Computed values

AuBa2 [Amm2]; PBEsol; bulk modulus K 23 GPa